Computed values

compound & system & method & remark & E$_B$(C 1s) (adsorbate-free surface E$_{vac}$ = 0, calibrated to one experimental line) [eV] \\
\hline
α-cristobalite SiO2(101) with 4.9 single silanols per nm² & C atom (in C2H6GaO3; bonded to 3 H and Ga) of the adsorbed product of the step O-GaMe2* + O3 → O-GaMe(CH2-OOOH)* (earlier: GaMe3 binds at O-H and loses Me as CH4), coverage 0.61 per nm² & r²SCAN ΔSCF on r²SCAN+rVV10 geometries & its lab check passed, but had no case like this; the product may have lower forms & 289.44 \\